Calculations on the (0 1 0) surface of nickel silver selenide NiAgSe3 (space group C2/m) (17.3-Å-thick slab) with DFT-LDA (remark: doubtful: it includes the strain energy of another functional's geometry) yield a surface formation energy of 0.98 J/m2.
Calculations on the (11-20) surface of lanthanum yttrium copper silicide LaYCu2Si2 (space group P-3m1) (6.2-Å-thick slab) with GGA-PBEsol (remark: doubtful: the cells may differ in a second way, such as a distortion that only some of them made, so their differences needn't come from the stated change) yield a surface formation energy of 1.68 J/m2.
Calculations on Ta2NbSiC4 (11-20) (space group P3m1) (6.6-Å-thick slab) with GGA-PBEsol yield a surface formation energy of 2.11 J/m2.
Calculations on In3AsSb2 (0 1 0) (space group Cmc21) (9.3-Å-thick slab) with WC (remark: doubtful: it includes the strain energy of another functional's geometry) yield a surface formation energy of 0.41 J/m2.
With MEAM (force field), we obtain for the (0 1 0) surface of Pt-Ni compound PtNi3 (space group C2/m) (5.2-Å-thick slab) a surface formation energy of 1.93 J/m2.
With PET-MAD-S 1.6 (machine-learned potential), we obtain for B5As3Sb2 (1 0 0) (space group C2) (3.9-Å-thick slab) a surface formation energy of 1.54 J/m2.
Calculations on the (10-11) surface of Mg-Pd-Ga compound MgPd6Ga8 (space group R-3) (11.8-Å-thick slab) with GGA-PBEsol yield a surface formation energy of 1.36 J/m2.
With r2SCAN meta-GGA, we obtain for the (101) surface of SrCu4Sn2 (space group I4/mcm) (11.2 Å film) a surface formation energy of 0.95 J/m2.
Calculations on the (10-10) surface of rubidium potassium sodium antimonide RbKNaSb (space group P-3m1) (4.9-Å-thick slab) with MACE-MPA-0 (machine-learned potential) yield a surface formation energy of 0.23 J/m2.
With GGA-PBEsol, we obtain for Pd6Ge2Sb (10-10) (space group P-62m) (6.2-Å-thick slab) a surface formation energy of 1.53 J/m2.
Calculations on the (010) surface of Ag2CdSiSeTe3 (space group Cm) (13.1 Å film) with GGA-PBEsol yield a surface formation energy of 0.39 J/m2.
Calculations on the (1 1 0) surface of yttrium lutetium sulfide YLuS3 (space group Cmcm) (14.3-Å-thick slab) with r2SCAN meta-GGA yield a surface formation energy of 1.10 J/m2.
Calculations on the (1 1 0) surface of Nb-Mn-Al compound Nb4Mn5Al (space group P4/mmm) (8.6-Å-thick slab) with HSE06 hybrid DFT (remark: doubtful: it includes the strain energy of another functional's geometry) yield a surface formation energy of 1.26 J/m2.
With r2SCAN meta-GGA, we obtain for Li2InSbSe4 (1 0 0) (space group I-4m2) (8.4-Å-thick slab) a surface formation energy of 0.28 J/m2.
With TM, we obtain for B4NP2As (0 1 0) (space group Cm) (4.6-Å-thick slab) (remark: doubtful: it includes the strain energy of another functional's geometry) a surface formation energy of 1.18 J/m2.
With GGA-PBEsol, we obtain for the (1 0 1) surface of ruthenium zinc oxide Ru2ZnO6 (space group P42/mnm) (8.1-Å-thick slab) a surface formation energy of 1.33 J/m2.